pristine molybdenum (110) substrate, surface Mo atom (bonded to H and 10 Mo; level with the adsorbate-free surface's top heavy atom; one of 2 alike) beside reacted MeOH (split into CH3O (on Mo) and H (on Mo)), coverage 0.89 per nm²
functional: RPBE ΔSCF on r2SCAN+rVV10 geometries
remark: other products may be lower
Mo 3d5/2 core-level binding energy relative to E_F (calibrated against one experimental peak): 227.64 eV
binding energy offset of the molybdenum 3d5/2 photoemission peak from the substrate's own peak: -0.26 eV